With optB88-vdW//rev-vdW-DF2, we obtain for the elementary step SiHI* + * → SiH* + I* on C54-TiSi₂(111) with Si termination (remark: the same calculation in rev-vdW-DF2 missed its lab check) a forward activation barrier from the adsorbed reactant of 0.41 eV. Calculations on the reaction W(CH3NCH2)(N(CH3)2)* → W(N(CH3)2)* + CH3NCH2* on Si-terminated tetragonal WSi2(112) with RPBE//rev-vdW-DF2 (remark: a much lower path may exist; an earlier saddle may be higher) yield a forward activation barrier from the adsorbed reactant of 1.03 eV. With optB88-vdW//rev-vdW-DF2, we obtain for the reaction CH3N* → CH3* + N* on Rh(111) (remark: the same calculation in rev-vdW-DF2 missed its lab check) a forward activation barrier from the adsorbed reactant of 1.63 eV. With rev-vdW-DF2, we obtain for the reaction TaCp(CO)* → Ta(CO)* + (Cp)* on Si-terminated TaSi2(10-12) (remark: this method missed its lab check; the surface itself rearranges; the barrier may be too low, as DFT didn't follow the whole path; a much lower path may exist; DFT didn't follow the whole path) a forward activation barrier from the adsorbed reactant of 3.52 eV. With RPBE//rev-vdW-DF2, we obtain for CH₂NH* -> CH₂N* + H* on IrSi(011) with Si termination, in the b < a < c setting a forward activation barrier from the adsorbed reactant of 0.94 eV and a transition-state level on the energy profile, with the gas-phase reactant as zero of -0.02 eV. Calculations on *HCOOH → *HCOO + *H on Mo(110) predosed with bromine to 5.3 atoms nm⁻² (periodic surface cell of 1.12 square nanometres) with RPBE//rev-vdW-DF2 (remark: the layer rearranges into a higher form than its reference, and a lower one may exist; the reactant is unbound in this method, so this means little) yield a forward activation barrier from the adsorbed reactant of 0.18 eV. With optB88-vdW//rev-vdW-DF2, we obtain for the surface reaction CH₃C(O)CHC(CH₂)O(ads) → CH₃C(O)CHCCH₂(ads) + O(ads) on ScSi(010) with mixed Sc/Si termination (c < a < b) (remark: the same calculation in rev-vdW-DF2 missed its lab check; the program warned about an electronic state) a forward activation barrier from the adsorbed reactant of 1.28 eV. Calculations on Me-amd* + BH* formation from BHN(C(CH₃)(NCH₃))(CH₃)* on a (101̄5)-oriented Ru surface (Me-amd: N,N'-dimethylacetamidinate) with r²SCAN+rVV10//rev-vdW-DF2 (remark: the same calculation in rev-vdW-DF2 missed its lab check; a bond is so stretched that an adsorbate may be little more than its pieces; the barrier may be far too high, as the path may not begin at the reactant's lowest pose) yield a forward activation barrier from the adsorbed reactant of 0.68 eV. With r²SCAN+rVV10//rev-vdW-DF2, we obtain for the reaction Ir(Me-amd)(CO)* → Ir(Me-amd)* + CO* on Ir(111) (Me-amd: N,N'-dimethylacetamidinate) (remark: the same calculation in rev-vdW-DF2 missed its lab check) a forward activation barrier from the adsorbed reactant of 0.67 eV. With rev-vdW-DF2, we obtain for *SiF₂I₂ → *SiFI₂ + *F on CoSi₂(111) (Si-terminated) (remark: this method missed its lab check; the path may rise further; only an estimate, as no saddle converged) a forward activation barrier from the adsorbed reactant of 0.98 eV and a transition-state level on the energy profile, with the gas-phase reactant as zero of 0.51 eV. Calculations on CH₂NH* → CH₂* + NH* over the Si-terminated (011) facet of PtSi (b < a < c) with rev-vdW-DF2 (remark: this method missed its lab check) yield a forward activation barrier from the adsorbed reactant of 1.76 eV and a transition-state level on the energy profile, with the gas-phase reactant as zero of -0.25 eV. Calculations on the reaction AlH(iPr-amd)* → Al(iPr-amd)* + H* on Al-terminated θ-CuAl2(001) (iPr-amd: N,N'-diisopropylacetamidinate) with optB88-vdW//rev-vdW-DF2 (remark: the same calculation in rev-vdW-DF2 missed its lab check) yield a forward activation barrier from the adsorbed reactant of 0.62 eV. Calculations on splitting of molecularly adsorbed O₂ into 2 O adatoms on Al/Ir-terminated IrAl(110) with rev-vdW-DF2 (remark: this method missed its lab check; it probably has a faster way to split; the saddle is mainly another motion than the bond's breaking) yield a forward activation barrier from the adsorbed reactant of 0.07 eV and a transition-state level on the energy profile, with the gas-phase reactant as zero of -1.22 eV. With RPBE//rev-vdW-DF2, we obtain for the reaction CH3C(CH2)C(CH3)CH3* → dmbd* + H* on Ru/Si-terminated CsCl-type RuSi(110) (dmbd: 2,3-dimethylbutadiene) a forward activation barrier from the adsorbed reactant of 0.65 eV. With r²SCAN+rVV10//rev-vdW-DF2, we obtain for the reaction CH3OH* → CH2OH* + H* on Al/Rh-terminated RhAl(110) (remark: the same calculation in rev-vdW-DF2 missed its lab check) a forward activation barrier from the adsorbed reactant of 0.85 eV and a transition-state level on the energy profile, with the gas-phase reactant as zero of 0.07 eV. Calculations on the reaction CH4* → CH3* + H* on Al/Ni-terminated NiAl(110) precovered with 8.5 CH3 per nm² (periodic surface cell of 0.94 square nanometres) with rev-vdW-DF2 (remark: this method missed its lab check on clean surfaces' barriers; the barrier may be too high, as the path starts above the reactants' lowest state) yield a forward activation barrier from the adsorbed reactant of 2.31 eV, a reverse reaction barrier with respect to separately adsorbed products of 0.79 eV, a transition-state level on the energy profile, with the gas-phase reactant as zero of 2.17 eV and a transition-state energy relative to that on the clean surface, both referenced to the gas phase of 0.93 eV.